Relaxed structures from a DFT study of these cases:
- an O vacancy with added 2 H near the interface of amorphous HfO2 on amorphous SiO2
- an O vacancy near the interface of amorphous HfO2 on amorphous SiO2

They can include metastable forms and reference structures, such as a clean host or a free molecule. Learned potentials proposed many of the starting structures, and made any amorphous part.

A periodic cell (H2Hf40O149Si35, charge +1, net moment 1 μB), relaxed in r2SCAN:
226
Lattice="11 0 0 0 11 0 0 0 24.3671" pbc="T T T"
O 6.999 3.617 0.101
Hf 8.017 7.34 0.09
Si 7.977 2.302 0.167
Hf 3.228 10.7 0.258
O 1.141 3.25 0.546
O 0.721 8.597 0.476
O 7.025 1.17 0.92
Hf 4.31 7.568 0.877
O 9.295 2.752 1.043
Hf 10.576 4.629 1.11
O 6.226 8.018 1.241
O 1.508 0.205 1.325
O 8.692 5.711 1.282
Hf 10.748 10.204 1.262
O 9.002 8.63 1.449
Hf 7.277 10.032 1.521
O 3.93 0.81 1.871
O 3.377 9.228 1.906
O 9.074 0.115 2.013
Hf 2.205 2.096 2.036
O 0.519 5.952 2.315
O 4.17 3.275 2.372
O 3.375 6.663 2.421
Hf 5.646 1.875 2.619
O 7.371 2.909 2.922
Hf 7.793 4.901 2.94
O 5.819 10.743 2.929
O 0.229 1.682 2.999
O 0.192 9.064 2.991
Hf 9.253 1.881 3.098
O 9.761 4.134 3.181
Hf 1.662 7.629 3.242
O 1.737 3.66 3.317
O 5.86 5.405 3.414
O 7.611 9.211 3.387
Hf 3.845 4.937 3.51
Hf 3.709 10.439 3.53
Hf 9.352 8.261 3.555
O 2.579 1.049 3.953
O 8.207 6.59 4.017
Hf 0.301 5.035 4.311
O 8.243 0.603 4.436
O 2.789 8.751 4.5
O 5.398 1.649 4.592
O 2.167 5.999 4.557
O 10.923 7.111 4.592
Hf 1.085 2.058 4.928
Hf 6.694 10.17 4.894
O 9.919 2.393 5.231
O 3.846 3.863 5.236
O 7.45 4.37 5.283
O 4.681 10.208 5.278
Hf 6.565 6.249 5.394
O 6.183 8.23 5.425
O 0.247 0.218 5.502
O 4.499 6.304 5.523
O 9.247 8.945 5.5
O 1.234 3.901 5.756
O 10.027 5.233 5.964
Hf 9.243 0.422 6.175
Hf 4.407 2.182 6.231
Hf 4.214 8.334 6.151
Hf 8.843 3.683 6.454
Hf 2.768 5.215 6.48
Hf 9.979 7.279 6.482
O 2.318 1.518 6.622
O 7.386 10.652 6.759
O 7.99 6.673 6.907
Hf 1.22 10.57 7.108
O 0.433 8.544 7.167
O 8.39 1.877 7.296
O 2.818 9.436 7.311
O 5.834 2.877 7.447
O 4.731 0.624 7.64
O 1.023 5.882 7.567
O 3.331 6.885 7.622
O 3.354 3.778 7.82
O 10.355 10.909 7.928
O 5.088 8.751 7.971
O 0.279 3.023 8.127
Hf 6.695 1.029 8.233
O 5.77 5.722 8.204
O 8.871 4.294 8.455
Hf 1.658 7.67 8.543
Hf 2.083 2.366 8.672
O 2.001 0.325 8.893
Hf 7.726 6.089 8.863
O 9.784 6.736 8.926
Hf 10.949 4.734 9.031
Hf 4.009 10.275 8.986
Hf 5.117 3.925 9.318
Hf 4.809 7.26 9.36
O 6.128 10.505 9.547
O 6.876 7.641 9.742
O 3.138 8.464 9.704
O 8.527 0.947 9.785
O 3.797 2.281 9.793
O 6.389 2.303 9.83
O 0.505 9 9.841
Hf 10.345 10.681 9.883
O 1.038 6.32 10.097
O 6.953 4.729 10.222
O 3.896 5.6 10.225
O 1.507 3.756 10.317
Hf 8.144 3.152 10.426
H 8.082 0.658 10.634
O 9.101 9.232 10.656
O 9.998 3.97 10.787
Hf 10.429 7.538 10.783
O 0.076 1.117 10.924
Hf 7.05 9.347 10.895
O 5.078 8.525 11.209
O 3.976 10.889 11.187
H 4.945 3.713 11.295
Hf 2.389 5.489 11.65
O 8.832 6.573 11.592
Hf 4.139 2.036 11.736
Hf 0.331 2.832 11.834
O 7.439 10.997 11.993
Si 4.209 9.572 12.126
O 8.111 2.483 12.266
O 0.631 7.089 12.408
O 2.265 1.87 12.474
O 7.238 8.212 12.829
O 2.867 9.064 12.849
Si 7.207 1.3 12.943
O 5.651 1.741 12.933
O 0.984 4.426 13.071
Si 8.355 7.006 13.059
O 3.393 6.239 13.171
O 5.282 9.861 13.347
O 0.167 2.157 13.779
O 9.585 7.742 13.822
Si 1.588 1.418 13.915
O 7.692 5.868 13.973
Si 0.15 7.294 13.957
O 1.345 10.845 13.97
Si 6.234 8.757 14.057
Si 2.123 9.474 14.239
O 7.694 0.959 14.448
O 9.548 4.142 14.423
Si 0.162 4.421 14.544
Si 4.313 6.237 14.483
O 5.408 7.457 14.469
O 4.976 4.754 14.612
O 1 8.435 14.669
O 0.293 6.008 14.88
O 2.671 1.864 15.004
Si 8.289 4.877 15.127
O 7.238 9.433 15.119
O 3.191 9.601 15.427
Si 7.848 10.88 15.623
O 7.136 3.876 15.677
O 0.654 3.769 15.933
Si 5.528 3.933 15.909
O 3.563 6.486 15.912
O 4.928 2.44 16.085
O 9.383 10.864 16.157
Si 3.434 1.936 16.43
O 8.781 5.783 16.375
O 6.999 0.254 16.943
O 0.463 1.311 16.922
Si 3.477 9.946 16.975
O 3.347 0.529 17.19
Si 0.97 2.851 17.217
O 4.982 4.705 17.238
Si 4.312 6.184 17.327
O 5.01 9.63 17.27
Si 10.118 0.547 17.437
O 2.578 2.925 17.383
O 5.597 7.13 17.553
Si 8.965 5.721 17.976
O 2.575 9.067 17.976
Si 6.284 10.268 17.991
O 9.232 1.68 18.209
O 10.342 6.437 18.418
O 8.823 4.204 18.481
O 3.266 6.511 18.512
O 7.164 8.984 18.455
O 0.261 3.304 18.601
O 10.408 10.428 18.569
O 7.827 6.491 18.772
Si 6.605 7.49 18.753
Si 9.718 2.999 19.026
Si 2.673 7.911 19.112
O 5.955 0.117 19.319
O 1.225 7.649 19.692
Si 10.71 7.164 19.815
Si 9.866 10.096 20.064
O 5.922 7.289 20.201
O 9.838 8.487 20.187
O 3.61 8.428 20.347
O 8.392 10.687 20.358
Si 6.946 0.373 20.566
O 9.547 2.83 20.636
O 7.099 1.963 20.756
O 10.506 6.096 21.03
O 10.864 10.811 21.136
Si 4.686 7.553 21.197
Si 8.233 2.758 21.586
O 3.92 6.212 21.687
O 6.237 10.777 21.882
O 7.692 4.226 21.985
O 1.012 7.483 22.52
O 5.335 8.365 22.462
Si 0.366 0.273 22.592
O 0.922 1.816 22.579
Si 10.653 6.535 22.588
O 5.136 4.149 22.722
O 2.54 4.057 22.761
Si 3.821 5.088 22.87
O 1.679 10.245 22.946
O 8.457 1.968 23.009
Si 6.077 9.694 23.037
O 9.39 7.389 23.08
Si 6.629 4.559 23.172
Si 1.893 2.76 23.497
Si 1.554 8.626 23.484
O 6.733 6.093 23.591
O 10.809 5.32 23.655
O 7.472 9.353 23.808
O 10.366 10.947 23.792
O 3.128 8.584 23.867
O 2.992 1.75 24.151
O 3.867 5.889 24.269
O 5.187 10.293 24.264

A periodic cell (H2Hf40O149Si35), relaxed in r2SCAN:
226
Lattice="11 0 0 0 11 0 0 0 24.3671" pbc="T T T"
O 7.021 3.691 0.06
Hf 8.045 7.353 0.14
Si 7.983 2.379 0.178
Hf 3.294 10.768 0.224
O 1.192 3.265 0.549
O 0.758 8.726 0.496
O 7.014 1.267 0.928
Hf 4.328 7.616 0.894
O 9.3 2.811 1.064
O 1.603 0.275 1.246
Hf 10.603 4.636 1.154
O 6.247 8.007 1.207
Hf 10.797 10.363 1.309
O 9.055 8.723 1.383
O 8.72 5.846 1.497
Hf 7.269 10.086 1.479
O 3.973 0.891 1.862
O 3.4 9.276 1.901
O 9.025 0.155 1.958
Hf 2.216 2.106 2.058
O 0.663 5.891 2.28
O 4.196 3.393 2.483
O 3.467 6.712 2.475
Hf 5.663 1.96 2.647
O 0.19 1.478 2.921
O 5.837 10.771 2.912
O 7.381 3.025 2.978
O 0.228 9.138 2.961
Hf 9.248 1.898 3.091
O 9.835 4.137 3.222
Hf 7.913 4.988 3.238
Hf 1.679 7.667 3.237
O 7.554 9.114 3.282
O 1.577 3.506 3.393
Hf 9.365 8.277 3.395
Hf 3.747 10.466 3.517
Hf 4.024 5.078 3.66
O 5.991 5.506 3.667
O 2.555 1.014 3.918
O 8.189 0.593 4.34
Hf 0.412 5.015 4.321
O 8.389 6.674 4.338
O 10.959 7.132 4.407
O 2.769 8.778 4.512
O 5.339 1.656 4.569
O 2.219 5.995 4.596
Hf 6.701 10.079 4.834
Hf 1.118 1.996 4.965
O 10.008 2.333 5.16
O 4.711 10.176 5.246
O 3.895 3.874 5.296
O 9.282 9.107 5.28
O 7.687 4.443 5.452
O 6.172 8.165 5.479
O 0.295 0.169 5.638
O 4.479 6.303 5.601
O 1.291 3.877 5.813
Hf 6.556 6.211 5.76
O 10.211 5.326 6.021
Hf 9.219 0.343 6.056
Hf 9.861 7.335 6.213
Hf 4.167 8.374 6.197
Hf 4.441 2.148 6.269
O 2.414 1.598 6.603
Hf 9.135 3.635 6.575
Hf 2.792 5.164 6.574
O 7.32 10.649 6.67
O 8.422 1.842 7.144
O 8.096 6.836 7.074
O 0.503 8.104 7.103
Hf 0.875 10.159 7.214
O 5.956 2.876 7.412
O 2.792 9.654 7.431
O 4.877 0.577 7.569
O 3.283 6.958 7.596
O 9.846 10.3 7.733
O 3.461 3.682 7.885
O 0.053 3.089 8.021
O 1.274 5.563 7.984
O 5.909 5.77 7.99
O 5.11 8.731 7.958
Hf 6.803 0.983 8.199
Hf 1.877 2.28 8.484
O 8.849 4.285 8.476
O 0.875 0.516 8.691
Hf 1.67 7.479 8.753
Hf 7.84 6.083 8.967
Hf 4.092 10.341 9.015
Hf 5.268 3.951 9.058
Hf 10.885 4.678 9.227
O 9.841 6.545 9.238
Hf 4.866 7.309 9.388
O 3.29 1.252 9.523
O 8.479 1.103 9.6
O 0.446 8.977 9.625
O 6.159 10.459 9.554
O 3.189 8.445 9.735
Hf 10.114 10.804 9.724
O 6.894 7.586 9.832
O 6.11 2.242 9.881
O 3.983 5.609 10.143
O 6.925 4.639 10.152
H 4.048 3.358 10.338
O 1.488 3.555 10.307
Hf 8.045 2.916 10.51
O 1.099 6.292 10.453
O 9.077 9.271 10.661
O 9.898 3.756 10.864
Hf 10.438 7.686 10.906
Hf 7.066 9.369 10.975
O 10.733 0.93 11.181
O 5.112 8.399 11.316
O 3.981 10.687 11.252
Hf 3.995 1.831 11.422
Hf 2.562 5.188 11.584
O 8.939 6.661 11.836
Hf 0.288 2.64 11.861
O 7.3 10.91 12.147
H 3.523 3.625 12.221
Si 4.192 9.414 12.221
O 2.205 1.629 12.368
O 7.869 2.452 12.373
O 0.417 7.728 12.599
O 5.411 1.686 12.76
Si 6.957 1.244 12.978
O 0.998 4.384 12.973
O 7.258 8.242 12.967
O 2.864 8.915 12.99
O 3.4 6.104 13.105
Si 8.371 7.058 13.275
O 5.212 9.812 13.448
O 0.232 2.095 13.818
Si 1.656 1.354 13.903
O 7.661 5.859 14.085
Si 0.061 7.486 14.148
Si 6.184 8.735 14.144
O 1.464 10.799 14.147
O 9.576 4.146 14.33
O 9.459 7.759 14.257
Si 0.19 4.463 14.447
Si 4.301 6.159 14.444
Si 2.171 9.389 14.39
O 7.34 0.986 14.536
O 5.367 7.394 14.451
O 5.009 4.705 14.616
O 0.362 6.039 14.739
O 2.741 1.96 14.912
O 1.004 8.47 14.992
Si 8.334 4.817 15.138
O 7.09 9.438 15.278
O 3.311 9.485 15.525
O 7.171 3.841 15.726
Si 7.644 10.933 15.704
O 0.656 3.829 15.861
Si 5.559 3.931 15.94
O 3.516 6.41 15.855
O 4.933 2.453 16.157
O 9.203 10.987 16.178
Si 3.41 1.975 16.384
O 8.95 5.623 16.399
O 0.362 1.38 16.879
O 6.826 0.314 17.043
O 3.231 0.555 17.106
Si 0.922 2.906 17.147
Si 3.394 9.966 17.058
O 5.018 4.757 17.244
O 2.53 2.95 17.332
Si 4.299 6.219 17.271
Si 10.02 0.632 17.429
O 5.56 7.217 17.45
O 4.852 9.683 17.615
Si 8.99 5.731 18
O 2.401 9.121 18.007
Si 6.195 10.341 18.147
O 9.178 1.77 18.242
O 3.254 6.576 18.45
O 0.225 3.39 18.532
O 10.345 6.467 18.471
O 7.109 9.056 18.518
O 7.808 6.589 18.602
O 10.338 10.507 18.554
O 8.779 4.286 18.671
Si 6.557 7.539 18.678
Si 9.723 3.061 19.066
Si 2.643 7.944 19.103
O 5.941 0.199 19.476
O 1.253 7.605 19.776
Si 10.717 7.192 19.866
O 5.884 7.235 20.116
Si 9.874 10.156 20.074
O 9.878 8.546 20.194
O 3.626 8.482 20.291
O 8.399 10.718 20.424
Si 6.99 0.464 20.663
O 9.651 2.85 20.681
O 7.184 2.053 20.775
O 10.491 6.139 21.087
Si 4.696 7.604 21.141
O 10.892 10.875 21.124
Si 8.322 2.827 21.616
O 3.912 6.297 21.689
O 7.772 4.3 21.974
O 6.298 10.94 22.017
O 5.383 8.472 22.343
Si 0.414 0.33 22.582
O 0.981 1.871 22.562
Si 10.66 6.576 22.643
O 1.036 7.499 22.591
O 5.179 4.239 22.658
O 2.575 4.123 22.768
Si 3.854 5.158 22.86
O 1.72 10.289 22.909
O 8.511 2.034 23.035
Si 6.125 9.732 23.041
Si 6.673 4.628 23.131
O 9.415 7.45 23.123
Si 1.955 2.803 23.49
O 6.788 6.158 23.545
Si 1.581 8.689 23.503
O 10.77 5.343 23.699
O 10.428 0.035 23.799
O 7.511 9.357 23.794
O 3.168 8.64 23.854
O 3.087 1.794 24.078
O 3.915 5.943 24.267
O 5.262 10.272 24.323

A periodic cell (H2Hf40O149Si35, charge +2), relaxed in r2SCAN:
226
Lattice="11 0 0 0 11 0 0 0 24.3671" pbc="T T T"
O 7.046 3.701 0.101
Hf 8.044 7.368 0.108
Si 8.01 2.387 0.187
Hf 3.295 10.742 0.25
O 0.809 8.659 0.482
O 1.204 3.286 0.572
O 7.058 1.259 0.949
Hf 4.351 7.585 0.906
O 9.33 2.828 1.077
Hf 10.635 4.653 1.133
O 6.26 8.025 1.224
Hf 10.81 10.277 1.236
O 1.591 0.247 1.306
O 9.076 8.726 1.365
O 8.737 5.861 1.478
Hf 7.295 10.094 1.454
O 3.988 0.861 1.887
O 3.385 9.238 1.918
O 9.101 0.154 1.957
Hf 2.25 2.111 2.057
O 0.675 5.908 2.296
O 4.235 3.348 2.49
O 3.474 6.683 2.497
Hf 5.698 1.933 2.691
O 5.852 10.771 2.916
O 0.264 1.626 2.981
O 7.413 3.009 2.979
O 0.237 9.108 2.954
Hf 9.296 1.908 3.058
O 9.846 4.162 3.23
Hf 7.91 4.971 3.151
Hf 1.696 7.657 3.226
O 7.587 9.117 3.263
O 1.734 3.594 3.418
Hf 9.386 8.258 3.372
Hf 3.729 10.454 3.514
Hf 3.967 5.015 3.642
O 5.97 5.468 3.623
O 2.601 1.038 3.952
O 8.201 0.594 4.312
Hf 0.417 5.027 4.321
O 8.348 6.653 4.315
O 10.937 7.115 4.425
O 2.761 8.772 4.537
O 5.404 1.684 4.649
O 2.219 6.014 4.636
Hf 6.715 10.077 4.782
Hf 1.157 2.035 4.961
O 10.023 2.332 5.171
O 4.727 10.164 5.217
O 9.301 9.095 5.279
O 3.932 3.896 5.365
O 7.631 4.404 5.444
O 6.187 8.18 5.456
O 0.34 0.182 5.609
Hf 6.556 6.215 5.609
O 4.501 6.314 5.614
O 1.29 3.897 5.837
Hf 9.272 0.35 5.979
O 10.19 5.305 6.031
Hf 9.818 7.306 6.21
Hf 4.177 8.374 6.158
Hf 4.462 2.175 6.325
Hf 9.082 3.631 6.532
O 2.454 1.63 6.638
Hf 2.785 5.183 6.585
O 7.373 10.575 6.651
O 8.389 1.816 7.065
O 8.031 6.745 7.066
O 0.457 8.091 7.117
Hf 0.887 10.127 7.16
O 2.81 9.666 7.367
O 4.901 0.517 7.524
O 3.242 6.994 7.572
O 5.934 2.806 7.675
O 9.882 10.401 7.726
O 3.43 3.703 7.958
O 1.258 5.555 8.031
O 5.11 8.758 7.975
Hf 6.858 0.86 8.064
O 0.062 3.02 8.068
O 5.789 5.682 8.151
Hf 1.869 2.243 8.52
O 8.836 4.226 8.476
O 1.031 0.407 8.711
Hf 1.636 7.471 8.763
Hf 7.784 6.004 8.953
Hf 4.024 10.333 8.955
Hf 5.12 3.975 9.194
Hf 10.851 4.643 9.217
O 9.787 6.498 9.26
Hf 4.849 7.312 9.359
O 8.393 1.108 9.575
O 3.436 1.381 9.574
O 0.39 8.968 9.622
O 6.09 10.553 9.64
O 3.155 8.462 9.707
Hf 10.149 10.781 9.701
O 6.897 7.565 9.81
O 3.888 5.606 10.07
H 6.037 1.124 10.224
O 6.885 4.498 10.166
O 5.941 2.12 10.297
O 1.438 3.589 10.336
Hf 8.096 2.889 10.546
O 1.092 6.327 10.514
O 9.041 9.299 10.647
O 9.859 3.801 10.914
Hf 10.366 7.685 10.912
O 10.78 1.044 11.037
Hf 7.046 9.327 11.021
H 3.977 3.579 11.085
O 5.092 8.348 11.279
O 3.835 10.59 11.298
Hf 4.046 1.615 11.545
Hf 2.474 5.148 11.496
O 8.909 6.669 11.89
Hf 0.227 2.68 11.954
O 7.254 10.905 12.14
Si 4.143 9.285 12.227
O 2.292 1.979 12.41
O 7.894 2.408 12.41
O 0.314 7.897 12.589
O 5.405 1.61 12.934
Si 6.984 1.212 13.049
O 1.003 4.408 13.007
O 3.457 5.907 13.015
O 7.22 8.233 12.988
O 2.885 8.677 13.028
Si 8.349 7.066 13.335
O 5.17 9.75 13.42
O 0.237 1.9 13.799
Si 1.766 1.447 13.919
O 1.983 10.88 13.937
O 9.637 4.204 14.246
O 7.671 5.866 14.163
Si 0.013 7.66 14.153
Si 6.127 8.69 14.178
O 9.406 7.821 14.31
Si 4.297 6.047 14.394
O 5.328 7.321 14.414
Si 2.275 9.373 14.384
Si 0.216 4.636 14.473
O 7.416 0.924 14.57
O 5.038 4.614 14.597
O 0.415 6.212 14.703
O 2.738 2.184 14.939
O 0.909 8.735 14.942
Si 8.375 4.765 15.14
O 7.021 9.406 15.312
O 3.364 9.337 15.566
O 7.199 3.797 15.721
O 0.694 3.918 15.827
O 3.442 6.298 15.76
Si 7.654 10.875 15.759
Si 5.584 3.912 15.966
O 9.21 10.94 16.226
O 4.92 2.458 16.27
Si 3.371 2.021 16.426
O 9.114 5.441 16.401
O 0.298 1.475 16.846
O 3.056 0.533 16.934
O 6.843 0.312 17.074
Si 0.881 2.988 17.138
Si 3.347 9.962 17.061
O 5.065 4.836 17.21
Si 4.186 6.214 17.214
Si 10 0.684 17.445
O 2.484 2.966 17.397
O 5.288 7.377 17.445
O 4.774 9.871 17.718
Si 8.912 5.729 17.974
O 2.364 9.088 17.987
O 9.142 1.83 18.239
O 7.593 6.568 18.176
Si 6.173 10.4 18.21
O 3.084 6.484 18.366
O 0.14 3.513 18.48
O 10.179 6.567 18.494
O 7.017 9.059 18.549
Si 6.43 7.547 18.584
O 10.36 10.583 18.578
O 8.687 4.356 18.787
Si 9.673 3.124 19.073
Si 2.587 7.884 19.06
O 5.974 0.282 19.524
O 1.194 7.611 19.757
Si 10.652 7.238 19.875
O 5.901 7.136 20.064
Si 9.892 10.211 20.089
O 3.63 8.38 20.215
O 9.848 8.604 20.228
O 8.433 10.799 20.453
Si 7.022 0.536 20.706
O 9.68 2.877 20.688
O 7.201 2.125 20.824
O 10.45 6.163 21.082
Si 4.724 7.562 21.091
O 10.957 10.89 21.118
Si 8.369 2.871 21.643
O 3.954 6.282 21.717
O 7.835 4.342 22.037
O 6.336 10.997 22.059
O 5.412 8.505 22.246
Si 0.459 0.324 22.577
O 1.016 1.864 22.591
Si 10.679 6.584 22.629
O 1.067 7.489 22.555
O 5.213 4.213 22.681
O 2.607 4.109 22.787
Si 3.891 5.138 22.876
O 1.763 10.277 22.937
Si 6.122 9.743 23.013
O 8.558 2.056 23.056
O 9.449 7.464 23.142
Si 6.695 4.63 23.159
Si 1.973 2.807 23.516
Si 1.632 8.653 23.482
O 6.767 6.166 23.573
O 10.802 5.352 23.689
O 10.448 0 23.768
O 7.504 9.354 23.787
O 3.213 8.607 23.855
O 3.075 1.798 24.167
O 3.941 5.911 24.295
O 5.257 10.263 24.311

A periodic cell (H2Hf40O149Si35, charge +2), relaxed in r2SCAN:
226
Lattice="11 0 0 0 11 0 0 0 24.3671" pbc="T T T"
O 6.995 3.627 0.139
Hf 8 7.344 0.11
Si 7.969 2.314 0.186
Hf 3.222 10.716 0.267
O 0.702 8.61 0.491
O 1.125 3.264 0.578
Hf 4.301 7.581 0.879
O 7.018 1.188 0.959
O 9.293 2.76 1.059
Hf 10.565 4.648 1.127
O 1.513 0.213 1.346
O 8.679 5.742 1.345
O 6.214 8.037 1.255
Hf 10.745 10.223 1.272
O 8.998 8.642 1.464
Hf 7.27 10.041 1.525
O 3.935 0.826 1.887
O 3.364 9.235 1.928
O 9.066 0.121 2.029
Hf 2.202 2.103 2.049
O 0.533 5.959 2.335
O 4.185 3.299 2.414
O 3.391 6.674 2.447
Hf 5.656 1.894 2.641
O 0.235 1.667 3.013
O 7.375 2.938 2.964
Hf 7.8 4.932 3.012
O 0.194 9.081 3.004
O 5.816 10.755 2.956
Hf 9.262 1.894 3.098
O 9.769 4.146 3.207
Hf 1.67 7.651 3.252
O 1.721 3.643 3.363
O 7.593 9.192 3.39
Hf 3.888 4.968 3.541
O 5.875 5.439 3.486
Hf 3.712 10.446 3.543
Hf 9.355 8.272 3.551
O 2.606 1.068 3.983
O 8.23 6.61 4.125
Hf 0.316 5.052 4.32
O 8.249 0.596 4.441
O 2.801 8.754 4.526
O 5.428 1.661 4.636
O 2.187 6.011 4.588
O 10.935 7.139 4.598
Hf 1.108 2.083 4.938
Hf 6.697 10.164 4.883
O 9.959 2.386 5.23
O 3.861 3.87 5.276
O 4.686 10.219 5.304
O 7.45 4.387 5.352
O 0.303 0.217 5.533
Hf 6.591 6.27 5.518
O 6.188 8.242 5.473
O 9.253 9.003 5.499
O 4.513 6.315 5.595
O 1.237 3.917 5.798
O 10.038 5.265 5.958
Hf 9.297 0.387 6.133
Hf 4.412 2.18 6.242
Hf 4.206 8.349 6.172
Hf 8.886 3.694 6.455
Hf 2.761 5.231 6.491
Hf 9.966 7.31 6.479
O 2.346 1.543 6.661
O 7.396 10.613 6.775
O 8.018 6.694 7.043
O 8.38 1.869 7.189
O 0.417 8.561 7.186
Hf 1.239 10.625 7.178
O 2.807 9.447 7.353
O 5.887 2.862 7.539
O 1.022 5.872 7.599
O 4.72 0.666 7.704
O 3.31 6.883 7.677
O 3.416 3.78 7.847
O 10.377 10.931 7.947
O 5.075 8.751 8.006
Hf 6.774 0.953 8.154
O 0.38 3.007 8.23
O 5.797 5.725 8.233
O 8.971 4.285 8.449
Hf 1.613 7.683 8.572
Hf 2.171 2.395 8.744
O 2.11 0.381 8.97
Hf 7.798 6.083 9.04
O 9.836 6.738 9.001
Hf 4.011 10.25 9.011
Hf 10.979 4.754 9.068
Hf 5.172 3.963 9.192
Hf 4.768 7.242 9.39
O 8.467 0.978 9.599
O 6.094 10.549 9.561
O 3.096 8.456 9.739
O 6.782 7.612 9.801
O 0.405 9.017 9.883
Hf 10.109 10.736 9.905
O 6.281 2.167 10.03
O 3.824 2.525 10.057
O 6.988 4.471 10.101
O 1.077 6.306 10.121
O 3.976 5.513 10.283
H 6.087 1.299 10.431
Hf 8.295 2.901 10.37
O 1.512 3.731 10.449
O 9.013 9.195 10.684
O 9.984 3.949 10.826
Hf 10.443 7.56 10.867
Hf 7.002 9.387 10.918
O 10.866 1.111 11.027
O 5.004 8.585 11.243
O 8.667 6.466 11.337
O 3.994 10.948 11.288
Hf 2.375 5.46 11.73
Hf 3.961 1.972 11.933
Hf 0.297 2.825 11.876
O 7.243 10.936 12.111
O 8.156 2.388 12.246
Si 4.158 9.594 12.217
H 3.5 3.875 12.274
O 0.849 6.974 12.365
O 2.099 1.679 12.56
Si 8.303 6.922 12.846
O 7.197 8.152 12.79
O 5.641 1.875 12.903
O 2.734 9.237 12.881
Si 7.173 1.301 12.972
O 1.027 4.394 13.079
O 3.415 6.319 13.187
O 9.7 7.684 13.277
O 5.2 9.784 13.474
Si 0.186 7.182 13.844
O 7.792 5.848 13.902
O 0.182 2.348 13.981
Si 1.5 1.412 14.087
Si 6.26 8.713 14.082
O 1.133 10.868 14.218
Si 1.982 9.498 14.307
O 7.639 1.003 14.488
O 9.493 4.023 14.503
Si 4.311 6.251 14.522
O 5.489 7.393 14.548
Si 0.126 4.249 14.563
O 4.912 4.741 14.636
O 0.894 8.375 14.62
O 0.12 5.913 14.77
O 2.718 1.861 15.019
Si 8.289 4.886 15.138
O 7.322 9.425 15.065
O 3.066 9.568 15.477
Si 7.871 10.884 15.62
O 7.096 3.94 15.692
Si 5.497 3.954 15.942
O 3.537 6.515 15.934
O 0.674 3.86 16.04
O 4.939 2.443 16.132
O 9.416 10.907 16.125
O 8.755 5.842 16.357
Si 3.448 1.935 16.484
O 0.472 1.357 16.921
O 7.043 0.216 16.957
Si 3.467 9.935 16.994
O 3.332 0.519 17.214
O 5.026 9.652 17.172
Si 0.983 2.886 17.286
O 4.94 4.725 17.262
Si 10.124 0.58 17.431
O 2.594 2.927 17.427
Si 4.248 6.192 17.369
O 5.502 7.158 17.65
Si 8.951 5.753 17.961
O 2.615 9.068 18.039
Si 6.273 10.25 17.981
O 9.232 1.707 18.196
O 8.86 4.223 18.434
O 10.307 6.496 18.421
O 3.177 6.482 18.541
O 7.127 8.966 18.482
O 10.404 10.457 18.563
O 0.276 3.289 18.683
O 7.775 6.46 18.761
Si 6.57 7.478 18.806
Si 9.708 3.014 19.038
Si 2.653 7.902 19.164
O 5.918 0.114 19.295
O 1.189 7.7 19.728
Si 10.675 7.203 19.829
Si 9.843 10.13 20.058
O 9.796 8.523 20.192
O 5.945 7.287 20.281
O 8.368 10.729 20.324
O 3.61 8.396 20.391
Si 6.904 0.367 20.55
O 9.478 2.842 20.637
O 7.03 1.954 20.787
O 10.473 6.126 21.039
O 10.831 10.838 21.145
Si 4.685 7.533 21.25
Si 8.174 2.755 21.598
O 3.915 6.188 21.715
O 6.21 10.716 21.851
O 7.639 4.224 22.004
O 0.995 7.489 22.542
O 5.31 8.336 22.538
Si 0.343 0.288 22.601
O 0.898 1.83 22.601
Si 10.63 6.55 22.6
O 2.506 4.067 22.786
O 5.103 4.133 22.791
Si 3.795 5.082 22.907
O 8.423 1.972 23.024
O 1.656 10.259 22.955
O 9.368 7.402 23.1
Si 6.063 9.687 23.052
Si 6.601 4.558 23.209
Si 1.866 2.771 23.52
Si 1.533 8.641 23.496
O 6.713 6.091 23.63
O 10.777 5.332 23.672
O 7.463 9.365 23.825
O 10.35 10.965 23.81
O 3.107 8.609 23.888
O 2.971 1.767 24.178
O 3.831 5.9 24.297
O 5.184 10.317 24.274
